{"compound": "monoclinic ordered Si0.5Ge0.125Sn0.375", "space_group": "Cm, #8", "method": "v2-sregTM", "DOS within ~0.2 eV of EF [states/eV per atom]": 0.022}
{"compound": "monoclinic ordered W0.5Mo0.5Ge0.5Si1.5", "space_group": "Cm, #8", "method": "SOGGA11", "DOS within ~0.2 eV of EF [states/eV per atom]": 0.095}
{"compound": "BaMgIn3", "space_group": "I-4m2", "method": "LDA (VWN)", "DOS within ~0.2 eV of EF [states/eV per atom]": 0.341}
{"compound": "rhombohedral In2Al3N3P2", "space_group": "R3m, #160", "method": "LDA", "DOS within ~0.2 eV of EF [states/eV per atom]": 0.117}
{"compound": "tetragonal TaSi", "space_group": "I4_1md, #109", "system": "fixed TaAs cell", "method": "HSE12s", "DOS within ~0.2 eV of EF [states/eV per atom]": 0.708, "average electron speed at the Fermi level [10⁵ m/s]": 2.682}
{"compound": "hexagonal HgCu", "space_group": "P-6m2, #187", "method": "r2SCAN", "DOS within ~0.2 eV of EF [states/eV per atom]": 0.303}
{"compound": "tetragonal Ni2CuGa", "space_group": "I-4m2, #119", "method": "LDA (VWN)", "DOS within ~0.2 eV of EF [states/eV per atom]": 0.543, "average electron speed at the Fermi level [10⁵ m/s]": 4.790}
{"compound": "cubic CaMgLa2", "space_group": "Fm-3m, #225", "method": "HSE06", "DOS within ~0.2 eV of EF [states/eV per atom]": 0.739, "average electron speed at the Fermi level [10⁵ m/s]": 4.459, "Voigt–Reuss–Hill shear modulus [GPa]": 17.67, "Young's modulus (Voigt–Reuss–Hill average) [GPa]": 43.88, "elastic stiffness constant C11 [GPa]": 37.82, "elastic stiffness constant C12 [GPa]": 23.60}
{"compound": "SrPdZnAl2", "space_group": "I4mm", "method": "HSEsol", "DOS within ~0.2 eV of EF [states/eV per atom]": 0.433, "Voigt–Reuss–Hill shear modulus [GPa]": 32.14, "Young's modulus (Voigt–Reuss–Hill average) [GPa]": 83.52, "elastic stiffness constant C11 [GPa]": 109.4, "elastic stiffness constant C12 [GPa]": 35.97, "elastic stiffness constant C13 [GPa]": 57.62}
{"compound": "orthorhombic RuPtCuAl", "space_group": "Pmmm, #47", "method": "OFR2", "DOS within ~0.2 eV of EF [states/eV per atom]": 0.765, "average electron speed at the Fermi level [10⁵ m/s]": 3.119}
{"compound": "tetragonal Pt5SiP", "space_group": "P4/mmm, #123", "method": "LDA", "DOS within ~0.2 eV of EF [states/eV per atom]": 0.414}
{"compound": "hexagonal Ca3Mg3In2", "space_group": "P-62m, #189", "method": "r2SCAN", "remark": "doubtful", "DOS within ~0.2 eV of EF [states/eV per atom]": 0.503}
{"compound": "cubic Sc2AgGa", "space_group": "Fm-3m, #225", "method": "LDA", "DOS within ~0.2 eV of EF [states/eV per atom]": 0.880, "average electron speed at the Fermi level [10⁵ m/s]": 2.420}
{"compound": "TiOsCoGa", "space_group": "F-43m", "method": "WC", "DOS within ~0.2 eV of EF [states/eV per atom]": 0.259, "average electron speed at the Fermi level [10⁵ m/s]": 2.166}
{"compound": "orthorhombic Zr2CoIr3In2", "space_group": "C222, #21", "system": "(010) plane strained biaxially by +1%", "method": "r²SCAN+rVV10", "DOS within ~0.2 eV of EF [states/eV per atom]": 0.306, "strain energy per atom [meV per atom]": 2.762, "average in-plane stress (tensile positive) [GPa]": 2.417}
{"compound": "VWRhAu", "space_group": "Pmmm", "method": "PBEsol", "DOS within ~0.2 eV of EF [states/eV per atom]": 0.810, "average electron speed at the Fermi level [10⁵ m/s]": 3.666, "Voigt–Reuss–Hill shear modulus [GPa]": 129.8, "Young's modulus (Voigt–Reuss–Hill average) [GPa]": 335.0, "ν (Hill average)": 0.290, "polycrystalline longitudinal sound velocity [km/s]": 5.356}
{"compound": "cubic Zr6AuGa", "space_group": "Pm-3, #200", "method": "WC", "DOS within ~0.2 eV of EF [states/eV per atom]": 0.929}
{"compound": "rhombohedral ScAuF6", "space_group": "R-3, #148", "method": "rev-vdW-DF2+U+SOC", "DOS within ~0.2 eV of EF [states/eV per atom]": 1.040}
{"compound": "BaIr2Ni", "space_group": "R3m", "method": "r²SCAN+rVV10", "DOS within ~0.2 eV of EF [states/eV per atom]": 0.949, "average electron speed at the Fermi level [10⁵ m/s]": 1.070}
{"compound": "tetragonal ordered TiVGe0.5Si0.5", "space_group": "P4mm, #99", "method": "LDA", "DOS within ~0.2 eV of EF [states/eV per atom]": 0.550}
{"compound": "hexagonal BaZnGe", "space_group": "P-6m2, #187", "method": "OFR2", "DOS within ~0.2 eV of EF [states/eV per atom]": 0.448, "average electron speed at the Fermi level [10⁵ m/s]": 1.929}
{"compound": "orthorhombic NiSi", "space_group": "Pmmn, #59", "system": "shear strain of +3.38% between the [001] and [010] directions", "method": "vdW-DF3-opt2", "DOS within ~0.2 eV of EF [states/eV per atom]": 0.279, "average electron speed at the Fermi level [10⁵ m/s]": 5.857}
{"compound": "SrGa2", "space_group": "P6/mmm", "system": "on the lattice of LaGa2", "method": "vdW-DF2", "DOS within ~0.2 eV of EF [states/eV per atom]": 0.560, "average electron speed at the Fermi level [10⁵ m/s]": 4.331}
{"compound": "orthorhombic Nb2MoAl", "space_group": "Ama2, #40", "system": "fixed W2MoAl cell", "method": "r²SCAN+SOC", "DOS within ~0.2 eV of EF [states/eV per atom]": 1.038}
{"compound": "MoCu2Al", "space_group": "P63/mmc", "method": "PBEsol", "DOS within ~0.2 eV of EF [states/eV per atom]": 0.859, "spin polarization near the Fermi level [%]": 31.52, "Voigt–Reuss–Hill shear modulus [GPa]": 53.45, "Young's modulus (Voigt–Reuss–Hill average) [GPa]": 145.3, "elastic stiffness constant C11 [GPa]": 237.0, "elastic stiffness constant C12 [GPa]": 165.0}
{"compound": "HfGe", "space_group": "Fm-3m", "method": "TM", "DOS within ~0.2 eV of EF [states/eV per atom]": 0.259, "average electron speed at the Fermi level [10⁵ m/s]": 5.074}
{"compound": "orthorhombic Si5C3", "space_group": "Amm2, #38", "method": "AM05", "DOS within ~0.2 eV of EF [states/eV per atom]": 0.252}
{"compound": "cubic Cu2C", "space_group": "Fm-3m, #225", "method": "PBEsol+SOC", "DOS within ~0.2 eV of EF [states/eV per atom]": 0.495, "average electron speed at the Fermi level [10⁵ m/s]": 6.742}
{"compound": "tetragonal CoAl4", "space_group": "I4/m, #87", "method": "mBEEF", "DOS within ~0.2 eV of EF [states/eV per atom]": 0.413}
{"compound": "CaInSeS", "space_group": "R3m", "system": "on the lattice of CaYSeS", "method": "WC", "DOS within ~0.2 eV of EF [states/eV per atom]": 0.735, "average electron speed at the Fermi level [10⁵ m/s]": 2.293}
{"compound": "tetragonal Au5SiP", "space_group": "P4/mmm, #123", "method": "rMS-RPBEl", "DOS within ~0.2 eV of EF [states/eV per atom]": 0.287}
{"compound": "tetragonal TaRu3Ge2", "space_group": "P4/mmm, #123", "system": "uniaxial strain ε = +0.8% along [001]", "method": "LDA", "DOS within ~0.2 eV of EF [states/eV per atom]": 0.590}